Calculated properties

We ran B3LYP-D4/C-PCM with 12 explicit outer waters on [Ge(C<sub>6</sub>H<sub>5</sub>O<sub>3</sub>)(OH)<sub>5</sub>]²⁻ dissolved in water (octahedral, singlet, ligand bound by 1 phenolic O; ligand, in any protonation state: maltolate) and found that its mean Ge–O(phenolic) bond length is 1.966 Å, its ⟨r(Ge–O<sub>OH</sub>)⟩ is 1.910 Å, its hydrogen-bond number N<sub>HB</sub> (donor: solute, acceptor: outer waters) is 3 and its number of H-bonds accepted by the solute from the outer waters is 10.